Calculated properties

Compound; Space group; Method; Refractive index extrapolated to infinite wavelength; Clamped-ion dielectric permittivity ε(∞); Refractive index at 589 nm; Birefringence in the long-wavelength limit; Birefringence value (Δn) at λ = 589 nm; Abbe coefficient
AlInO5Sr2; Cmc21; r²SCAN shifted to the HSE06 gap; 1.84; 3.37; 1.87; 0.033; 0.034; 40
Ag2BaCl6K2; C2/m; r²SCAN+rVV10 shifted to the HSE06 gap; 1.67; 2.80; 1.70; 0.060; 0.065; 37